formula	symmetry	case	functional	remark	result
AgAl2Co	Fm-3m	at 2.5 GPa	PET-OMat-S (machine-learned potential)	-	atomic volume 14 Å³ per atom
Co3CuTi2	R-3m	-	LDA	-	N(E) within ~0.2 eV of EF 1.620 states/eV per atom; spin polarisation in the vicinity of the Fermi level -36.14 %; maximum spin magnetic moment on a single atom 0.636 Bohr magnetons
CdTi2	P63/mmc	-	r²SCAN	-	polycrystalline transverse sound velocity 2.887 km/s; elastic-constant Debye temperature TD 362.5 K
CCr2GeLaSi	P4mm	-	HSE	-	N(E) within ~0.2 eV of EF 0.305 states/eV per atom; spin polarisation in the vicinity of the Fermi level 19.54 %; shear modulus (VRH average) 91.88 GPa; Young's modulus (Voigt–Reuss–Hill average) 221.1 GPa; elastic modulus C11 248.0 GPa; elastic modulus C12 98.45 GPa
Cu2C2N2SeO	P3m1	-	HSE	-	theoretical band gap 0.8 eV
W2Ru7Co	P3m1	-	HSE	doubtful: the cells may be in different spin or electronic states, so their differences needn't come from the stated change	N(E) within ~0.2 eV of EF 0.647 states/eV per atom; spin polarisation in the vicinity of the Fermi level -5.63 %; maximum spin magnetic moment on a single atom 1.954 Bohr magnetons
Ba2NiGe2O7	P-421m	-	r²SCAN	-	atomic volume 16 Å³ per atom
La4OSc2	I4/mmm	-	LDA	-	N(E) within ~0.2 eV of EF 1.293 states/eV per atom
Hg4SSe2Te	R3m	-	PET-MAD-S 1.6 (machine-learned potential)	without LO-TO splitting	highest optical phonon frequency at Γ 240 cm-1
Cd2GaLiTe4	I-42m	-	HSE	-	electron effective mass 0.16 m_e
AuLaO3	Pm-3m	-	GGA-PBEsol	-	B0 170 GPa
Sc4GaC2Sb	P-6m2	-	r²SCAN+rVV10	-	atomic volume 17 Å³ per atom
CaSrZr2O6	I-42m	at 4 GPa	G0W0+BSE	-	binding energy of the lowest Q = 0 exciton 0.544 eV; energy of the lowest optically active exciton 5.590 eV; n_BSE(589 nm) 2.034
Cl4H2Si2	P21/c	-	HISS	-	theoretical band gap 6.4 eV
Ag2CdGeTe4	I-42m	-3% uniaxial strain along [100]	r²SCAN	-	c lattice constant 12.90 Å; density 5.901 g/cm^3; mean NN distance 2.689 Å; shortest Te nearest-neighbour distance 2.625 Å; longest Te bond length in the first coordination shell 2.867 Å; mean transverse normal strain 1.261 %
AgCoLa2	P21/m	+1.5% uniaxial strain along [010]	MS-PBEl	-	N(E) within ~0.2 eV of EF 0.703 states/eV per atom